amorphous InGaZnO4 of low density (5.24 g/cm³), Ga atom (bonded to 5 O; to 4 O without the defect; 2.56 Å from the defect) at an O vacancy (charge 0; the missing O was bonded to 2 Ga and 1 Zn; nearest metals Zn at 1.5 Å, Ga at 1.5 Å, Ga at 2.6 Å, In at 3.3 Å and In at 3.8 Å) by LAK on r2SCAN geometries (remark: such values missed their lab check; a learned potential made the glass; includes a lasting rearrangement of the glass) => ⁷¹Ga QCC (C_Q) 18.8 MHz